First-principles data

With r2SCAN+D3(BJ), we obtain for ScSb2Se2S2Br (C2/m, #12) (+2% uniaxial strain along [010]) an a-axis length of 12.44 Å, a unit cell dimension b of 3.880 Å, a unit-cell parameter c of 9.273 Å, a density of 4.890 g/cm³, a ⟨d_NN⟩ of 2.693 Å and a minimum first-shell distance around Se of 2.690 Å.

With r²SCAN, we obtain for SrNb2Cu2 (I4/mmm, #139) a ΔE_f of 0.3 eV per atom.